Computed values

Task: estimate the CCSD(T)//ωB97X-D3(BJ) result for dissociative electron attachment to gas-phase TeOCl yielding O⁻ and TeCl (remark: not checked against measurements).
Answer: thermochemical threshold at 0 K 2.24 eV

Q: What does ωB97M-V//ωB97X-D3(BJ) give for the gas-phase dissociation EtSH⁺ → CH2SH + CH3⁺ (parent molecule: ethanethiol) (remark: not checked against measurements)?
A: The ΔE of dissociation at 0 K is 4.11 eV.

Q: What does RPBE on rescaled rev-vdW-DF2 geometries give for Cl in place of one N atom 0.8 Å below the N-terminated ε-TaN(10-11) surface (Cl relaxes off the site) (remark: the same calculation in rev-vdW-DF2 missed its lab check on pure metals; metastable, as the impurity lies lower away from the site)?
A: The substitution energy (Cl taken from gaseous HCl minus ½ H2, N returned to gaseous NH3 minus 3/2 H2) is -0.18 eV and the segregation energy ΔE$_{seg}$ referenced to a like site 4.8 Å beneath the surface (negative values favour this site) is -5.94 eV.

Q: What does GGA-PBEsol give for La$_{6}$Ge$_{3}$I$_{5}$ (C2/m) (r2SCAN-relaxed structure, b < c < a) (remark: without dispersion, so weakly bound layers or chains may lie too far apart)?
A: The resistivity × mean free path (constant MFP, based on direction-averaged conductivity) is 70.1 ×10⁻¹⁶ Ω m².